| Crystal | Space group | Case | experiment | Theory | Result |
|---|---|---|---|---|---|
| Ra2P2S6 | #14 | - | - | r²SCAN+rVV10 | density 4.46 g/cm^3; E_hull (compound itself excluded from the hull) -65 meV atom⁻¹; cohesive energy 4.26 eV per atom |
| Ba2PH | R-3m | - | - | r²SCAN+rVV10 | density 4.22 g/cm^3; E_hull (compound itself excluded from the hull) 68 meV atom⁻¹; cohesive energy 3.57 eV per atom |
| RbGd2AgS4 | #63 | - | - | r²SCAN+rVV10 | density 5.33 g/cm^3; E_hull (compound itself excluded from the hull) 13 meV atom⁻¹; cohesive energy 4.95 eV per atom |
| Na2Au | #193 | NM calculation | - | r2SCAN meta-GGA | density 6.27 g/cm^3; cohesive energy 2.06 eV per atom; electronic DOS g(E_F) 0.302 per eV per atom |
| BaMnS3 | P63/mmc | - | - | DFT (PBE) | density 4.31 g/cm^3; E_hull (compound itself excluded from the hull) -23 meV atom⁻¹; cohesive energy 4.21 eV per atom |
| KPrP4O12 | P21 | - | - | r2SCAN meta-GGA | density 3.28 g/cm^3; E_hull (compound itself excluded from the hull) -16 meV atom⁻¹ |
| SrNi3O6 | #12 | - | - | r²SCAN+U | density 4.90 g/cm^3; E_hull (compound itself excluded from the hull) 14 meV atom⁻¹ |
| LiBa2Si3 | #69 | - | - | DFT (PBE) | density 3.76 g/cm^3; E_hull (compound itself excluded from the hull) 5 meV atom⁻¹; cohesive energy 3.62 eV per atom; electronic DOS g(E_F) 0.194 per eV per atom |
| Ni2MnRhO6 | R3 | - | - | r2SCAN meta-GGA | density 6.42 g/cm^3; E_hull (compound itself excluded from the hull) 31 meV atom⁻¹; cohesive energy 4.86 eV per atom; electronic DOS g(E_F) 0.26 per eV per atom |
| MnFe2S4 | #82 | - | - | DFT (PBE) | density 3.36 g/cm^3; E_hull (compound itself excluded from the hull) 165 meV atom⁻¹; cohesive energy 4.10 eV per atom; electronic DOS g(E_F) 0.16 per eV per atom |
| Th3Zr2Pt5Sn5 | P3m1 | - | - | r2SCAN meta-GGA | density 11.39 g/cm^3; E_hull (compound itself excluded from the hull) 65 meV atom⁻¹; cohesive energy 6.03 eV per atom |
| CoRhGe2 | #11 | - | - | r2SCAN meta-GGA | density 9.01 g/cm^3; E_hull (compound itself excluded from the hull) 18 meV atom⁻¹; cohesive energy 4.79 eV per atom; electronic DOS g(E_F) 0.31 per eV per atom |
| SrZrSe2S | #62 | - | - | r²SCAN+rVV10 | density 4.93 g/cm^3; E_hull (compound itself excluded from the hull) -11 meV atom⁻¹; cohesive energy 5.26 eV per atom |
| V4FeGe3 | #162 | - | - | DFT (PBEsol) | density 7.51 g/cm^3; electronic DOS g(E_F) 0.63 per eV per atom |
| MgNi2Cl6 | #12 | - | - | r²SCAN+U | density 2.99 g/cm^3; E_hull (compound itself excluded from the hull) 5 meV atom⁻¹ |
| NaLuMo2O8 | I-4 | - | - | r2SCAN meta-GGA | density 5.85 g/cm^3; E_hull (compound itself excluded from the hull) -20 meV atom⁻¹; cohesive energy 5.88 eV per atom |
| K2MnPdF6 | P4/mmm | - | - | r²SCAN+U | density 3.82 g/cm^3 |
| PdHg | #215 | NM calculation | PdHg (potarite, P4/mmm): density 15.03 g/cm³ | r2SCAN meta-GGA | density 13.31 g/cm^3; cohesive energy 2.37 eV per atom; electronic DOS g(E_F) 0.344 per eV per atom |
| scheelite-type PbWO4 | I41/a | - | density 8.23 g/cm³ (scheelite, single crystal, X-ray density, X-ray diffraction) | DFT (PBE) | density 8.03 g/cm^3; E_hull (compound itself excluded from the hull) -54 meV atom⁻¹; cohesive energy 5.91 eV per atom |
| Na2CuF4 | P21/c | - | - | DFT (PBE) | density 3.38 g/cm^3; E_hull (compound itself excluded from the hull) -13 meV atom⁻¹; cohesive energy 3.71 eV per atom |
| BaCu2As2 | #139 | - | - | DFT-LDA | density 7.19 g/cm^3; electronic DOS g(E_F) 0.45 per eV per atom |
| SrMn2H6 | #74 | - | - | r2SCAN meta-GGA | density 3.68 g/cm^3; E_hull (compound itself excluded from the hull) 17 meV atom⁻¹; cohesive energy 2.78 eV per atom; electronic DOS g(E_F) 0.14 per eV per atom |
| K4Co3FeO8 | #99 | - | - | r²SCAN+U | density 3.72 g/cm^3; E_hull (compound itself excluded from the hull) 19 meV atom⁻¹ |
| LaCrF6 | #166 | - | - | r²SCAN+U | density 5.20 g/cm^3; E_hull (compound itself excluded from the hull) 53 meV atom⁻¹ |
| (P4NHS4)(NH3) | #1 | - | - | r²SCAN+D4 | density 1.95 g/cm^3 |
| AgTaF9 | #1 | - | - | r²SCAN+rVV10 | density 5.19 g/cm^3; E_hull (compound itself excluded from the hull) 72 meV atom⁻¹; cohesive energy 4.04 eV per atom |
| V4O7(OH) | #6 | - | - | r2SCAN meta-GGA | density 4.59 g/cm^3; cohesive energy 5.83 eV per atom |
| ordered Ba2TaW0.5Mo0.5O6 | #141 | - | - | r2SCAN meta-GGA | density 8.37 g/cm^3; cohesive energy 6.53 eV per atom |
| La2Zn6Ge3 | P-62m | - | - | DFT (PBE) | density 6.83 g/cm^3; E_hull (compound itself excluded from the hull) -26 meV atom⁻¹; cohesive energy 2.85 eV per atom; electronic DOS g(E_F) 0.12 per eV per atom |
| Lu2HfN3Br | #166 | - | - | r²SCAN+rVV10 | density 9.98 g/cm^3; E_hull (compound itself excluded from the hull) 80 meV atom⁻¹; cohesive energy 6.52 eV per atom |
| Pd3PbBiS2 | R-3m | - | - | r2SCAN meta-GGA | density 8.96 g/cm^3; E_hull (compound itself excluded from the hull) 30 meV atom⁻¹; cohesive energy 3.75 eV per atom; electronic DOS g(E_F) 0.35 per eV per atom |
| LiCu9Fe10O20 | #10 | - | - | r²SCAN+U | density 5.29 g/cm^3; E_hull (compound itself excluded from the hull) 37 meV atom⁻¹ |